Crystal & Symmetry & Case & Functional & Lowest optical phonon frequency at Γ (imaginary shown as negative) [1/cm] & Average ε$_∞$ & Orientationally averaged refractive index in the long-wavelength limit & Refractive index difference n$_e$ − n$_o$ \\
\hline
cubic pyrochlore calcium pyrotantalate & - & P = 7.5 GPa & r²SCAN & 57.18 & 4.497 & 2.120 & 0.000 \\
LaK2RbBr6 & R3 & - & r²SCAN & 35.63 & 2.548 & 1.596 & -0.003 \\